Simulation summary

| crystal | space group | method | magnetization M [Bohr magnetons per atom] |
|---|---|---|---|
| Se18Br2 | C2 | r2SCAN+rVV10 | 0.00 |
| Mn7InO12 | Im-3 | DFT-r2SCAN | 1.36 |
| Cs2BeS2 | Ibam | HSEsol | 0.00 |
| ScTaOs2 | P4/mmm | DFT-r2SCAN | 0.00 |
| Ba2TiWO6 | Fm-3m | DFT-r2SCAN | 0.04 |
| SrNi5GeP2 | Cmcm | DFT-r2SCAN | 0.00 |
| RhIrPt | I4mm | DFT-r2SCAN | 0.19 |
| GaAlCl6 | Cm | r2SCAN+D4 | 0.00 |